First-principles data

crystal, space group, case, method, remark, result
beta-silicon nitride, -, "Hᵢ–Oᵢ pair, spin-polarized, total moment 1 μB at charge state -2 and 0 μB at charge state -3, not the lowest-energy structure but a metastable one at charge state -3", DD-r2SCAN, one charge is never the lowest (negative U); the pair isn't bound at some charges; such values missed their lab check, "vertical optical transition energy for electron ionization at q = -3 2.66 eV; vertical luminescence energy for valence-band hole capture, initial defect charge -3 4.29 eV"
wurtzite GaN with Zn on 4.17% of the cation sites and Si on 4.17% of the cation sites, -, "stress-free, one quasi-random Ga44Zn2Si2N48 cell, lowest unconstrained path found for polarization reversal in 48 formula units", DFT-PBEsol, not checked against measurements, ΔE_sw (switching barrier) 113.4 meV per formula unit
LaCu₂, "P6/mmm, no. 191", "(101̄0)-oriented single crystal, current in the (101̄0) plane at 90° to [0001], completely diffuse boundary scattering at the surfaces", r2SCAN + a Boltzmann size-effect model, not checked against measurements; its bulk resistivity comes from a calculation that missed its lab check, resistivity of a 5 nm wide square wire at 295 K 31.1 micro-ohm cm; resistivity of a 10 nm wide square wire at 295 K 23.8 micro-ohm cm; resistivity of a 20 nm wide square wire at 295 K 20.0 micro-ohm cm
polar dissociation of an isolated GeH₂(NH₃) molecule to GeH(NH₃)⁺ and H⁻ by electron impact, -, -, PBE0-D3(BJ)//ωB97X-D3(BJ), not checked against measurements, thermodynamic energy threshold E_thr at 0 K 8.68 eV
reaction AlH2(Me-amd)* → AlH(Me-amd)* + H* on Al/Ir-terminated IrAl(110), -, "Me-amd: N,N'-dimethylacetamidinate", optB88-vdW//rev-vdW-DF2, the same calculation in rev-vdW-DF2 missed its lab check; a bond is so stretched that an adsorbate may be little more than its pieces, energy barrier for the surface reaction from the adsorbed initial state 0.18 eV
the gas-phase reaction MoCl(OH)4 → Mo(OH)4 + Cl, -, -, r2SCAN-D4//PBE0-D3(BJ), -, BDE at 298 K 347.8 kJ mol⁻¹
the reaction CCH2CH2CO* + O* → CCHCH2CO* + OH* on Ru(0001), -, -, harmonic transition-state theory on r2SCAN+rVV10//rev-vdW-DF2, the same calculation in rev-vdW-DF2 missed its lab check on barriers, "log10(k_f/s⁻¹) at 200 °C, per site at unit coverages -3.6; log10(k_f/s⁻¹) at 300 °C, per site at unit coverages -0.8; log10(k_f/s⁻¹) at 400 °C, per site at unit coverages 1.2; 300 °C reverse rate constant per site at unit coverages, log10(k/s⁻¹) 4.8"
TiBr₄ adsorbed on an aluminum-terminated γ-TiAl(110) slab, -, -, rev-vdW-DF2, -, "shortest bond from adsorbate Ti to surface Ti 2.79 Å; shortest Ti-Al distance (adsorbate Ti, surface Al) 2.98 Å; shortest Br-Al distance (adsorbate Br, surface Al) 2.51 Å; Ti–Br bond length in the adsorbate 2.62 Å"
amorphous In-Ga-Zn oxide (In:Ga:Zn = 3:2:1), -, "O atom (neighbours Ga at 1.92 Å (which has 5 O), In at 2.09 Å (5 O), In at 2.16 Å (6 O), In at 2.47 Å (5 O); 3.69 Å from the defect) at an O vacancy (charge +2; the missing O was bonded to 2 In and 2 Ga; nearest metals In at 2.2 Å, Ga at 2.2 Å, Ga at 2.3 Å, In at 2.4 Å and In at 3.0 Å)", r2SCAN ΔSCF, "not checked against measurements; a learned potential made the glass; includes a lasting rearrangement of the glass; without the cell's charged background, about 0.2 eV higher per unit of positive charge", ΔE_B(O 1s) with respect to the pristine-film O average -0.34 eV
(211) surface of antipolar orthorhombic (Pbca) ZrO2, -, "long axis a, bare, lowest termination found", r2SCAN+rVV10, not checked against measurements, surface energy 1.48 J/m²
electron attachment to an isolated Zr(SiCl₃)Cl₃ molecule with dissociation into neutral ZrCl₃ and the SiCl₃⁻ anion, -, -, ωB97M-V//ωB97X-D3(BJ), not checked against measurements, thermodynamic energy threshold E_thr at 0 K -0.57 eV
reaction Mo(acac)3(g) + 27/10 SiH4(g) → Mo(s) + 27/10 SiH3OC(CH3)(CHC(CH3)(O))(g) + 3/10 CO2(g) + 6/5 CH4(g), -, acac: acetylacetonate, optB88-vdW//rev-vdW-DF2, "this method missed its lab check, putting depositions too far uphill", ΔE_rxn (electronic) -0.79 eV; ΔG at 200 °C with each gas at 1 bar -1.18 eV; ΔG at 300 °C with each gas at 1 bar -1.31 eV; ΔG at 400 °C with each gas at 1 bar -1.43 eV
am-InGaZnO₄, -, "O atom (bonded to 3 In and 1 Zn; 3.31 Å from the defect) at interstitial H (charge +1; as a hydroxyl; nearest metals In at 2.4 Å, In at 2.7 Å, Zn at 2.8 Å, Ga at 2.8 Å and In at 2.9 Å)", LAK on r2SCAN geometries, such values missed their lab check; a learned potential made the glass, ¹⁷O NMR quadrupolar coupling parameter C_Q -3.15 MHz
Hf₀.₅Zr₀.₅O₂ (Pca2₁) doped with Ti at 12.5% of the cation sublattice, -, "cell relaxed to zero stress, single Hf₁₄Zr₁₄Ti₄O₆₄ SQS, all units switched together through Pbcm, oxygen penetrating the cation planes", r2SCAN+rVV10, not checked against measurements, "ΔE_sw (switching barrier) 118.4 meV per formula unit; energy of the switched state relative to the initial state, with the dopant sites unchanged 0.8 meV per formula unit; ferroelectric polarization P_s along c, half of the total reversal 2P_s 69.6 μC/cm²"
Ir_Ta in a-Ta₅₀N₃₂O₁₈, -, averaged over the different sites, PBEsol on r2SCAN geometries, not checked against measurements; a learned potential made the glass; some hops end in hardly any well; some hops differ from the host atom's; other atoms move most in some hops; sites were chosen for an easy hop of the host's atom, "Q − Q_self for the vacancy hop, with Ta as the self-diffusing atom (barrier difference less binding) 0.19 eV"
HfO₂ (Pca2₁) doped with Ti at 3.12% of the cation sublattice, -, "cell and ions relaxed to zero stress, single Hf₃₁TiO₆₄ SQS cell", r2SCAN+rVV10, -, effective coordination number of titanium 6.1; average bond length of Ti 2.027 Å; effective coordination number of hafnium 6.8; average bond length of Hf 2.130 Å; effective coordination number of oxygen 3.4; average bond length of O 2.125 Å